DFT results

Task: estimate the rev-vdW-DF2 result for a Br-for-S substitution (Br_S) in Pt2AgS4 in I41/amd (1 in every 16 substituted) (remark: doubtful: it includes the strain energy of another functional's geometry).
Answer: substitution energy 0.63 eV

Task: estimate the HSE06 result for Se substituting for N (next to 1 Al, 3 Sc and 2 Y) in YSc4AlN6 in Cm (1 in 12).
Answer: substitution energy 3.21 eV

Task: estimate the PET-OMat-S+D3(BJ) (machine-learned potential) result for a Se-for-S substitution (Se_S) (next to 1 Mo and 2 W) in a sheet of WMoS2Te2 (1 in every 12 substituted).
Answer: substitution energy 0.46 eV

Q: What does r2SCAN give for an Al-for-Ta substitution (Al_Ta) in M-type LuTaO4 in C2/c (1 in every 4 substituted) (remark: doubtful)?
A: The substitution energy is 5.53 eV.

Q: What does PET-MAD-S 1.6 (machine-learned potential) give for an As-for-S substitution (As_S) (next to 2 Mo and 1 V) in ZrMo2VS8 in Pmm2 (1 in every 16 substituted) (remark: doubtful: it includes the strain energy of another functional's geometry)?
A: The substitution energy is 1.68 eV.

Q: What does LDA give for W substituting for Ti (13-fold site) in Ti6FeIn2 in P-62m (1 in 18) (remark: doubtful: it includes the strain energy of another functional's geometry)?
A: The substitution energy is 0.99 eV.

Task: estimate the r2SCAN result for a Sb-for-Nb substitution (Sb_Nb) in layered LiNbO2 (1 in every 8 substituted).
Answer: substitution energy 6.78 eV

Q: What does HSE06 give for a Sn-for-Zr substitution (Sn_Zr) (8-fold site) in Zr3GeO8 in I-42m (1 in every 12 substituted)?
A: The substitution energy is 6.74 eV.

Task: estimate the SevenNet-l3i5 (machine-learned potential) result for a Ti-for-Ta substitution (Ti_Ta) in TaWMoP3 in R3 (1 in every 4 substituted).
Answer: substitution energy -0.56 eV

Q: What does r2SCAN give for an Ag-for-Au substitution (Ag_Au) (site 2 of 2) in Sc5ZrAu4 in P4/mmm (1 in every 16 substituted)?
A: The substitution energy is 1.09 eV.

Task: estimate the LDA result for Ti substituting for W in Zr2WMo3 in R-3m (1 in 4) (remark: doubtful: it includes the strain energy of another functional's geometry).
Answer: substitution energy -0.05 eV

Task: estimate the HSE06 result for Mo substituting for Co in fluorite-type CoSi2 in Fm-3m (1 in 8).
Answer: substitution energy 1.55 eV

Task: estimate the HSE06 result for an Ag-for-Pt substitution (Ag_Pt) (site 3 of 3) in Y2Pt3Pd3 in Pmmm (1 in every 12 substituted).
Answer: substitution energy 0.67 eV

Q: What does PET-OMat-S (machine-learned potential) give for V substituting for Mo in MoCoGa in F-43m (1 in 8)?
A: The substitution energy is -0.32 eV.

Q: What does HSE06 give for Sn substituting for Ir in Cr3Ir in Pm-3n (1 in 8)?
A: The substitution energy is 1.01 eV.

Task: estimate the LDA result for a Hg-for-Ga substitution (Hg_Ga) (site 6 of 6) in In2Ga6P7As in R3m (1 in every 18 substituted) (remark: doubtful: it includes the strain energy of another functional's geometry).
Answer: substitution energy 1.65 eV

Q: What does LDA give for Mg substituting for Ag (5-fold site) in Ag2Mo2O7 in P-1 (1 in 8) (remark: doubtful: it includes the strain energy of another functional's geometry)?
A: The substitution energy is -4.26 eV.

Task: estimate the PBEsol result for S substituting for O in LaCuO3 in R-3c (1 in 24).
Answer: substitution energy 3.05 eV

Task: estimate the PBEsol result for a Ge-for-Ga substitution (Ge_Ga) in ScRu2Ga2 in P4/mbm (1 in every 12 substituted).
Answer: substitution energy -0.02 eV

Q: What does LDA give for a Ti-for-Cu substitution (Ti_Cu) in chalcopyrite CuAlS2 in I-42d (1 in every 8 substituted) (remark: doubtful: it includes the strain energy of another functional's geometry)?
A: The substitution energy is 1.36 eV.

Q: What does PET-MAD-S 1.6 (machine-learned potential) give for an Al-for-Ga substitution (Al_Ga) in Ti6ZnGa in Pm-3 (1 in every 4 substituted)?
A: The substitution energy is 0.51 eV.

Q: What does PET-OMat-S (machine-learned potential) give for a Te-for-Sn substitution (Te_Sn) in NaCl-type SnSe (1 in every 16 substituted)?
A: The substitution energy is 1.44 eV.

Task: estimate the vdW-DF2 result for a Cu-for-Ru substitution (Cu_Ru) in YRu4P2 in P42/mnm (1 in every 16 substituted) (remark: doubtful: it includes the strain energy of another functional's geometry).
Answer: substitution energy 0.39 eV

Q: What does PBEsol give for a Bi-for-Pb substitution (Bi_Pb) (site 1 of 6) in Pb6SSe3Te2 in Pmm2 (1 in every 24 substituted) (remark: doubtful)?
A: The substitution energy is 0.38 eV.